Calculations on a (100)-cut slab of BaRh2GeP (about 8 Å thick) with GAM yield a density of states within about 0.2 eV of the Fermi level of 0.530 states/eV per atom. With v2-sregTM, we obtain for Hf2MnIn (space group P4/mmm) a density of states within about 0.2 eV of the Fermi level of 0.343 states/eV per atom and a mean Fermi velocity of 3.175 10⁵ m/s. With TM, we obtain for BaIrGaO6 (space group P312) a density of states within about 0.2 eV of the Fermi level of 0.589 states/eV per atom. Calculations on the (1 0 0) facet of NbMo2Al8 (space group C2/m) (13.6 Å film) with r2SCAN+D3(BJ)-ATM+SOC yield a density of states within about 0.2 eV of the Fermi level of 0.346 states/eV per atom. Calculations on the (110) surface of HfZr2Ag (space group P4/mmm) (11.1 Å film) with r²SCAN (remark: doubtful) yield a density of states within about 0.2 eV of the Fermi level of 1.181 states/eV per atom. Calculations on a sheet of TiMoSe4 (space group C2/m) (2 layers) with HSE06+D3(BJ) yield a density of states within about 0.2 eV of the Fermi level of 0.292 states/eV per atom. Calculations on Y3GaSi3 (space group Imm2) with r2SCAN+SOC yield a density of states within about 0.2 eV of the Fermi level of 0.377 states/eV per atom. With DFT-LDA, we obtain for the (110) surface of IrGe2 (space group Fm-3m) (12.5 Å film) (remark: doubtful) a density of states within about 0.2 eV of the Fermi level of 0.424 states/eV per atom. With DFT-LDA, we obtain for the (0001) facet of PdAu8Zn6 (space group R-3) (10.6 Å film) (remark: doubtful) a density of states within about 0.2 eV of the Fermi level of 0.268 states/eV per atom. Calculations on the (110) surface of Co2ZnSi (space group P4/mmm) (15.2 Å film) with optPBE-vdW yield a density of states within about 0.2 eV of the Fermi level of 0.654 states/eV per atom. With HSE, we obtain for the (1 0 0) facet of cobalt digermanide (space group C2/m) (14.4 Å film) a density of states within about 0.2 eV of the Fermi level of 0.324 states/eV per atom. With DFT-LDA, we obtain for Hf2Ir (space group I4/mmm) a density of states within about 0.2 eV of the Fermi level of 0.606 states/eV per atom and a mean Fermi velocity of 4.068 10⁵ m/s. Calculations on the (0 1 0) facet of HfZr2TiN4 (space group C2/m) (6.3 Å film) with GGA-PBEsol yield a density of states within about 0.2 eV of the Fermi level of 0.460 states/eV per atom. With BLYP, we obtain for the (1 0 0) facet of Ir2PdSi2 (space group P4/mbm) (14.0 Å film) a density of states within about 0.2 eV of the Fermi level of 0.408 states/eV per atom. With vdW-DF-C09, we obtain for the (1 0 0) facet of Sc4CNO2 (space group I4/mmm) (6.7 Å film) a density of states within about 0.2 eV of the Fermi level of 0.210 states/eV per atom. With r²SCAN, we obtain for a (100) film of PdCuGa (about 8 Å thick, with Li for the outermost Cu) (remark: doubtful) a density of states within about 0.2 eV of the Fermi level of 0.469 states/eV per atom.